Calculated properties

Formula, Case, Functional, Remark, Result
pristine Pt(111), "one impact of a neutral 4 eV Xe atom, target at 0 K, bombarded at 45° to the normal, line of incidence 1.61 and 0.84 Å from two Pt atoms in the top surface plane, depth zero at the highest host atom, negative on the vacuum side", r2SCAN molecular dynamics, "one trajectory, not a mean", kinetic energy of the slab (at 436.4 fs) 0.50 eV; kinetic energy of the slab (at 478.4 fs) 0.40 eV
BCl3 on the bare ZrN(100) surface, "coverage 0.73 × 10¹⁴ cm⁻², molecular state", rev-vdW-DF2, -, shortest bond from adsorbate Cl to surface Zr 2.62 Å
amorphous In-Zn oxide (In:Zn = 1:5), "Zn atom (bonded to 4 O; 2.50 Å from the defect) at interstitial H (charge -1; as a hydroxyl; nearest metals Zn at 2.3 Å, Zn at 2.5 Å, Zn at 2.5 Å, Zn at 2.5 Å and In at 2.8 Å)", r2SCAN, "not checked against measurements; a learned potential made the glass; it may ionize in a larger cell; metals trap two of the electrons, and in HSE06 such forms are almost never as stable as charge +1; includes a lasting rearrangement of the glass; without the cell's charged background, about 0.2 eV higher per unit of positive charge; with the core hole its sign may differ", initial-state Zn 1s binding-energy shift (relative to its element's mean in the defect-free film) -0.22 eV; initial-state Zn 1s binding-energy shift (relative to the same atom without the defect) -0.17 eV
uncoated RuAl(110) substrate, "ordered monolayer of the carboxylic acid C8H8O2 (R-COOH → RCOO* + ½ H2, R = benzyl), 3.99 × 10¹⁴ molecules/cm², 2 per cell", rev-vdW-DF2, this kind of calculation missed its lab check; r2SCAN+rVV10's magnetism here may be an artefact; such changes were mostly too negative, change in work function on coating -1.17 eV
B1 MgO, "Al at an interstitial site (Al_i), defect charge +1, carrier-phonon scattering not included", PBEsol (partly with r2SCAN force constants) + T-matrix and Boltzmann transport, the same calculation in r2SCAN missed its lab check on dopants that give free carriers; the defect's scattering is probably a little low, lattice thermal conductivity at 300 K (1e17 defects/cm³) 54.2 W/(m K); lattice thermal conductivity at 300 K (1e18 defects/cm³) 53.6 W/(m K); lattice thermal conductivity at 300 K (1e19 defects/cm³) 48.8 W/(m K); lattice thermal conductivity at 300 K (1e20 defects/cm³) 30.1 W/(m K); lattice thermal conductivity at 300 K (1e21 defects/cm³) 11.5 W/(m K)
Zn_Si near the interface of an a-SiO2 layer on a-InGaZnO4 (model #2), "4-coordinated site (all O) in amorphous SiO2, 5.7 Å away from interface 2", HSE06, one site in one model; involves a charge at which the stack's own anions bond to each other; not converged with the cell's size; this method missed its lab check, transition level above valence band of amorphous InGaZnO4 (0/-1) 1.99 eV; transition level below conduction band of amorphous InGaZnO4 (0/-1) 0.64 eV; transition level above valence band of amorphous SiO2 (0/-1) 3.03 eV; transition level below conduction band of amorphous SiO2 (0/-1) 4.45 eV
α-cristobalite SiO2(101) with 4.9 single silanols per nm², "band of the Hf-O stretch of O bonded to C and Hf (mixed with the bend of OH bonded to Hf and Si; one mode per cell) at the reacting site after the step O-HfCl3* + MeOH → O-HfCl2(OMe)* + HCl (earlier: HfCl4 binds at O-H and loses Cl as HCl), 1.6 nm² cell", PBEsol, the product may have lower forms, mean length of the stretching bonds 1.940 Å
(V_O + 2H) defect near the Al2O3/In0.5Ga0.5As(001) interface with cation termination of the In0.5Ga0.5As, "0.1 Å below interface 1 on the In0.5Ga0.5As side, top Al2O3/cation-terminated In0.5Ga0.5As(001) interface", HISS, one site in one model; one charge is only metastable; the passivant doesn't stay bonded at the defect; the same calculation in HSE06 missed its lab check, transition level above valence band of In0.5Ga0.5As (+4/+2) -0.85 eV; transition level above valence band of In0.5Ga0.5As (+3/+2) -2.15 eV
amorphous InGaZnO_x (In/Ga/Zn molar ratio 10/1/1), "O atom (bonded to 4 In; 2.93 Å from the defect) at an O vacancy holding one H (charge +1; as H on metal; the missing O was bonded to 2 In and 1 Ga; nearest metals In at 1.8 Å, In at 2.2 Å, Ga at 2.8 Å, In at 3.2 Å and In at 3.6 Å)", LAK on r2SCAN geometries, such values missed their lab check; a learned potential made the glass, quadrupole coupling C_Q of ¹⁷O -1.71 MHz
one N2 molecule on a suspended 1H-MoS2 monolayer with a MoS₆ vacancy (one Mo plus its six S neighbours), chemisorbed, rev-vdW-DF2 on r2SCAN+rVV10 geometries, "one such state, which may not be the lowest", size of the largest atomic moment that opposes the main one (in its PAW sphere) 0.35 μB; size of the largest atomic moment (in its PAW sphere) 0.36 μB
a-InZnO (In:Zn = 1:3), "O atom (bonded to 1 In and 4 Zn; to 1 In and 3 Zn without the defect; 3.74 Å from the defect) at an O vacancy holding one H (charge -1; as H on metal; the missing O was bonded to 1 In and 3 Zn; nearest metals Zn at 1.9 Å, Zn at 2.1 Å, Zn at 2.1 Å, In at 2.2 Å and Zn at 3.1 Å)", r2SCAN, "not checked against measurements; a learned potential made the glass; it may ionize in a larger cell; metals trap two of the electrons, and in HSE06 such forms are almost never as stable as charge +1; without the cell's charged background, about 0.2 eV higher per unit of positive charge; with the core hole its sign may differ", initial-state O 1s binding-energy shift (relative to its element's mean in the defect-free film) 0.23 eV; initial-state O 1s binding-energy shift (relative to the same atom without the defect) 0.08 eV
the second transition state in the aqueous cleavage of the Si-Si bond of SiF3-SiH(SiH3)2 (a cluster model of silicon) by water, "3 further explicit waters, in pure water, associative path; at this point: Si-O forms", B3LYP-D4/C-PCM, -, Si-Si distance (bond to the leaving group) 2.348 Å; magnitude of the imaginary frequency 65 cm-1; Si-O distance (forming bond) 2.584 Å; angle between the forming bond and the bond to the leaving group 81 degrees
clean (10-10) surface of GaN, "reaction H2O → OH* + H* (dissociative adsorption), surface supercell of 0.99 nm²", r2SCAN+rVV10, this method missed its lab check on barriers; no saddle was found, activation barrier (from the start of the path) 0.00 eV
bare α-Al2O3(1-102) slab, "ordered monolayer of the carboxylic acid C5H10O2 (R-COOH → RCOO* + H*, R = butyl, H* on a surface anion), 4.11 × 10¹⁴ molecules/cm², 1 per cell", rev-vdW-DF2, this kind of calculation missed its lab check; such tilts were far too large, tilt of the tails from the surface normal 44 degrees
attack of HF2⁻ on Si(OH)3-OHf(OH)3 (a cluster representing hafnium silicate) that breaks the Si–O bond in water, "3 additional explicit H₂O, etchant at 1 mol L⁻¹, associative reaction path", ωB97M-V/C-PCM//B3LYP-D4, "this method missed its lab check; the change with temperature is unreliable; the metal has fewer neighbors than in many solids, so may react far more easily than its film; the metal may hold too few waters; forms with a further bridge, which can be much lower, were left out", "log10 of the Eyring rate per bond in s⁻¹ (80 °C, 1 mol/L of etchant) 3.8"
SiH2Cl2 adsorbed on Si-terminated CoSi2(111) precovered with 3.4 acac per nm², "1.49 nm² cell, acac: acetylacetonate", rev-vdW-DF2, this method missed its lab check on clean surfaces; the surface itself rearranges; the layer rearranges into a lower form than its reference; an adsorbed state may be short-lived; the layer has a lower arrangement that the search missed; the clean surface's cell may differ in width, change in adsorption energy from the clean surface (positive if weaker) 0.11 eV
GeO2 in the amorphous state, "one N2 molecule, lowest-energy site in one cell, centered 3.41 Å from the nearest atom of the pristine glass, shortest contact N–O 3.13 Å", rev-vdW-DF2 on r2SCAN+rVV10 geometries, not checked against measurements; a learned potential made the glass, "solution energy (from the free gas, negative if bound) -0.27 eV"
diffusion of the substitutional Mn–V_Ni complex along the [1-10]-axis Σ3 (111) symmetric tilt grain boundary of NiAl (CsCl type), -, RPBE, not checked against measurements, segregation energy from the same defect in bulk NiAl (negative if bound) -0.38 eV
Cd_BV_N centre in freestanding single-layer hexagonal BN, -, dielectric-dependent range-separated hybrid r2SCAN, the electrons may not be bound; such values missed their lab check, transition level above valence band (-1/-2) 7.93 eV; transition level relative to the vacuum level (-1/-2) 0.09 eV
amorphous Ga2O3, "O atom (bonded to 3 Ga at 1.79 to 1.92 Å), defect-free, quenched sample 5", r2SCAN, such values missed their lab check; a learned potential made the glass, quadrupole coupling C_Q of ¹⁷O 4.52 MHz; field-gradient asymmetry η 0.63
SiGe (F-43m) with 6.25% of the Si atoms replaced by V (1.5×10²¹ cm⁻³), "ordered alloy, periodically repeated neutral dopants, lattice constants fixed at the undoped r2SCAN values, no SOC", r2SCAN, not checked against measurements, shift of the valence band edge on doping (aligned at the host's cores) -0.153 eV; spectral weight kept by the valence band edge 77 %; share of the valence band edge on V 20 %; spin splitting of the valence band edge (minority minus majority) 0.268 eV; shift of the conduction band edge on doping (aligned at the host's cores) 0.084 eV; spectral weight kept by the conduction band edge 62 %
"the aqueous oxidation of the Si-Si bond of SiF2-Si on an edge of a ten-atom cage cut from silicon and capped with H, as on a (100) face (a cluster model of silicon) by H2SO5", "3 further explicit waters, etchant at 1 mol/L, its parts already together, multistep oxidation", LC-ωPBE-D3(BJ)/SMD//B3LYP-D4, this method missed its lab check, "Gibbs energy barrier at 25 °C (largest rise from the reactants or any minimum reached first) 95.6 kJ/mol; log10 of the Eyring rate per bond in s⁻¹ (25 °C, 1 mol/L of preassociated etchant) -4.0"
C on N's site with added H near the interface of pseudomorphic Al0.25Ga0.75N on GaN(0001), "4.2 Å into the GaN from interface 1, the Ga face, (0001), of GaN against Al0.25Ga0.75N", HISS, one site in one model; not checked against measurements, binding energy (positive if bound) relative to a free H atom (charge 0 before and after) 3.45 eV; binding energy (positive if bound) relative to a free H atom (Fermi level at the VBM of GaN) 3.03 eV; binding energy (positive if bound) relative to a free H atom (Fermi level at mid-gap of GaN) 2.54 eV; binding energy (positive if bound) relative to a free H atom (Fermi level at the CBM of GaN) 0.51 eV
bare Co(0001) surface, "Cl atom (in Cl4Ta; bonded to Ta, and to 2 Co of the surface; one of 2 alike) of the adsorbed product of the step TaCl5 → TaCl4* + Cl*, surface coverage 1.19 nm⁻²", RPBE ΔSCF on r2SCAN+rVV10 geometries, not checked against measurements; the product may have lower forms, "core-level Cl 2p3/2 binding-energy shift (relative to Cl bonded to Ta in gaseous TaCl5, a mean over 5 such atoms, after adding the adsorbate-free surface's work function) -2.07 eV"